DFT results

| Formula | Symmetry | System | Theory | Remark | Result |
|---|---|---|---|---|---|
| tetragonal magnesium cadmium zinc oxide Mg2CdZnO4 | P-4m2 | - | PBEsol | - | isotropically averaged refractive index n(λ → ∞) 2.051 |
| cubic yttrium carbide Y4C3 | I-43d | - | PBEsol | - | average electron effective mass 0.12 m_e |
| half-Heusler TiPtGe | F-43m | (110) biaxial strain, ε = -3% | optB86b-vdW | - | volume 17.1 Å3/atom |
| cubic indium tin arsenide InSnAs | F-43m | - | MS2 | - | formation energy per atom 0.22 eV atom⁻¹ |
| BiCrF6 | R-3 | - | TM | - | calculated energy gap 2.33 eV |
| Sc2InGaN4 | Pm | on the lattice of Sc2InAlN4 | r2SCAN | without LO-TO splitting | top zone-centre optical mode 671 cm^-1 |
| PtNiCu2Al4 | Pmmm | - | r2SCAN | - | volume 13.0 Å3/atom |
| rhombohedral SrGeF | R-3m | - | r2SCAN | - | formation energy per atom -2.38 eV atom⁻¹ |
| cubic IrGa2 intermetallic | Fm-3m | - | r2SCAN | - | mean nearest-neighbor separation 2.545 Å; lattice parameter a 5.878 Å; mean distance d_avg of the 4 nearest atoms from the Ga site 2.545 Å |
| tetragonal TiTa7 intermetallic | P4/mmm | - | PBEsol | - | volume 17.5 Å3/atom |
| Sn3Si5GeC3 | Cm | +3% biaxial strain in the (001) plane | HSE06 | - | E_strain 24.92 meV atom⁻¹; average of the two in-plane principal stresses (tension taken as positive) 6.947 GPa |
| orthorhombic magnesium ruthenium oxide MgRuO4 | Pnc2 | (001) biaxial strain, ε = -0.8% | r2SCAN | - | first-shell Mg bond distance (max.) 2.084 Å; lattice strain Δd/d_0 of the (001) planes 1.795 % |